Q: What does HSE06 give for S on Si's site next to interstitial Ni in diamond cubic Si (Fd-3m) (net spin 0 μB at charge 0 and 1 μB at charge -1, in a metastable form at charge 0) (remark: it has rearranged away from the named sites; such values missed their lab check)?
A: The emission width at 0 K (electron capture at charge 0) is 0.11 eV and the emission width at 0 K (hole capture at charge -1) is 0.11 eV.

Task: estimate the HISS result for interstitial Fe in β-Si3N4 (P63/m) (net spin 2 μB at charge 0 and 3 μB at charge -1, in a metastable form at charge -1) (remark: such values missed their lab check).
Answer: emission width at 0 K (hole capture at charge -1) 0.62 eV

Q: What does DD-r2SCAN give for W at the Hf position in monoclinic HfO2 (spin magnetic moments of 2 and 1 μB in charge states -2 and -3, respectively, metastable in charge state -3) (remark: one charge is never the lowest (negative U); the same atoms are lower as another defect; the host also self-traps holes; such values missed their lab check)?
A: The emission width at 0 K (hole capture at charge -3) is 0.48 eV.

Q: What does HISS give for P on Si's site next to interstitial H in 4H-SiC (P63mc) (on the hexagonal site of Si, net spin 1 μB at charge +1 and 0 μB at charge 0, in a metastable form at charge 0) (remark: one charge is never the lowest (negative U); such values missed their lab check)?
A: The emission width at 0 K (electron capture at charge +1) is 0.42 eV and the emission width at 0 K (hole capture at charge 0) is 0.48 eV.

Task: estimate the r2SCAN result for interstitial Rh in wurtzite GaN (P63mc) (net spin 1 μB at charge 0 and 0 μB at charge -1, in a metastable form at charge 0) (remark: such values missed their lab check).
Answer: emission width at 0 K (hole capture at charge -1) 0.40 eV

Q: What does HISS give for C at the O position in β-Ga2O3 (C2/m, No. 12) (O site with Ga coordination number 3 and average bond distance 1.87 Å, supercell moment 1 μB for charge +1, 0 μB for charge 0) (remark: one charge is never the lowest (negative U); such values missed their lab check)?
A: The emission width at 0 K (electron capture at charge +1) is 0.67 eV.

Task: estimate the r2SCAN result for Fe at the Al position in α-Al2O3 (spin magnetic moments of 5 and 4 μB in charge states 0 and -1, respectively) (remark: such values missed their lab check).
Answer: emission width at 0 K (electron capture at charge 0) 0.71 eV and emission width at 0 K (hole capture at charge -1) 0.71 eV

Q: What does DD-r2SCAN give for a complex of Li at the Zn position and a missing O atom in InGaZnO4 (P2/m, No. 10) (ordered cation arrangement, O site bonded to 3 In and 1 Zn at 2.12 Å on average, net magnetization 1 μB (q = 0), 0 μB (q = -1)) (remark: one charge is never the lowest (negative U); such values missed their lab check)?
A: The emission width at 0 K (hole capture at charge -1) is 0.45 eV.

Q: What does HISS give for a complex of Sn at the Si position and a missing O atom in alpha-quartz SiO2 (P3_221, No. 154) (spin magnetic moments of 1 and 0 μB in charge states -1 and -2, respectively) (remark: the same atoms are lower as another defect; such values missed their lab check)?
A: The emission width at 0 K (hole capture at charge -2) is 0.59 eV.

Task: estimate the HISS result for Zn at the Al position in w-AlN (spin magnetic moments of 2 and 1 μB in charge states +1 and 0, respectively) (remark: such values missed their lab check).
Answer: emission width at 0 K (electron capture at charge +1) 0.53 eV

Task: estimate the r2SCAN result for Te at the O position in monoclinic ZrO2 (P2_1/c, No. 14) (4-fold Zr-coordinated O site, mean distance 2.21 Å, total magnetic moment 1 μB for q = +3 and 0 μB for q = +2, metastable configuration for q = +2) (remark: it has rearranged away from the named sites; one charge is never the lowest (negative U); the host also self-traps holes; such values missed their lab check).
Answer: emission width at 0 K (hole capture at charge +2) 0.47 eV

Q: What does HSE06 give for the vacancy in diamond (C) (spin magnetic moments of 2 and 3 μB in charge states 0 and -1, respectively, metastable in charge state 0) (remark: such values missed their lab check)?
A: The emission width at 0 K (electron capture at charge 0) is 0.20 eV and the emission width at 0 K (hole capture at charge -1) is 0.22 eV.

Q: What does HISS give for Cr on In's site in bixbyite In2O3 (Ia-3) (on the In site with 6 O neighbours at a mean 2.19 Å, net spin 1 μB at charge +2 and 2 μB at charge +1) (remark: such values missed their lab check)?
A: The emission width at 0 K (electron capture at charge +2) is 0.57 eV.

Task: estimate the HISS result for a vacancy of Ge in diamond-cubic Ge (Fd-3m) (net spin 0 μB at charge 0 and 1 μB at charge -1) (remark: the spin is unsure; such values missed their lab check).
Answer: emission width at 0 K (electron capture at charge 0) 0.08 eV and emission width at 0 K (hole capture at charge -1) 0.06 eV

Task: estimate the r2SCAN result for Mn in an interstitial position in zinc-blende Si0.5Ge0.5 (F-43m, No. 216) (ordered-alloy cell, N↑ − N↓ equivalent to 4 μB with defect charge +1 and 3 μB with defect charge 0) (remark: the spin is unsure; such values missed their lab check).
Answer: emission width at 0 K (hole capture at charge 0) 0.08 eV

Task: estimate the r2SCAN result for a missing P atom in zinc-blende InP (F-43m, No. 216) (spin magnetic moments of 1 and 0 μB in charge states 0 and -1, respectively) (remark: one charge is never the lowest (negative U); such values missed their lab check).
Answer: emission width at 0 K (hole capture at charge -1) 0.13 eV